DFT results

NaMgAs (P4/nmm), temperature: 300 by r2SCAN+rVV10 → lattice thermal conductivity κ_L in the c direction at 300 K from the phonon BTE with the r2SCAN functional 1.71 W/(m·K)
Si7C9 (P3m1, trigonal) by r2SCAN+rVV10 → cell volume per atom 9.7 Å3/atom
Ni4Al3Ge (Im-3m, cubic), spin-orbit: if heavy by phonons alone in r2SCAN, at 300 K → resistivity due to electron-phonon scattering at 300 K 8.29 micro-ohm cm, conduction-electron mean free path at 300 K calculated with r2SCAN plus any correction for spin-orbit interaction 14.1 nm
In2MoS2 (R-3m, rhombohedral) by vdW-DF-cx → formation energy per atom -0.55 eV atom⁻¹
GaSI7 (111) surface (Pc, monoclinic) by r²SCAN → surface energy γ 0.06 J m⁻²
Zn3Te2Se (Cc, monoclinic) by HSE06 → calculated lowest direct bandgap 2.23 eV
MnTi2O6 (Pnnm, orthorhombic) by HSE06 → calculated lowest direct bandgap 2.63 eV
Ge3Ir2S3 (R-3, rhombohedral) by TASK → calculated E_g,dir^TASK − E_g,fund^TASK 0.00 eV